Task: estimate the DFT (PBEsol) result for WN (I4/mmm) (+2.4% equibiaxial strain in (001)).
Answer: computed bandgap 0.00 eV

Q: What does GFN1-xTB (tight binding) give for InGa5N6 (R3) (+1.6% biaxial strain in the (11-20) plane, other dimensions held)?
A: The elastic strain energy is 4.746 meV/atom and the mean in-plane stress σ∥ (positive = tensile) is 3.379 GPa.